Simulation summary

r²SCAN molecular dynamics run on Si(100)-(2×1), with one F on each dimer atom, one impact of a neutral 25 eV Ar atom, incident along the normal, aimed at a point 0.1 Å from the middle of the widest gap between the top atoms, on a line that passes 1.89 Å from Si 1.2 Å below the top and 0.15 Å from Si 2.5 Å below the top, slab at 0 K, depths below the host's highest atom, negative above it (remark: one trajectory, not a mean) finished: kinetic energy of the projectile (at 37.6 fs) = 16.37 eV, kinetic energy of the projectile (at 46 fs) = 5.56 eV, kinetic energy of the projectile (at 130.5 fs) = 0.08 eV, kinetic energy of the projectile (at 256.5 fs) = 0.15 eV, kinetic energy of the projectile (at 424.5 fs) = 0.02 eV, kinetic energy of the projectile (at 550.5 fs) = 0.00 eV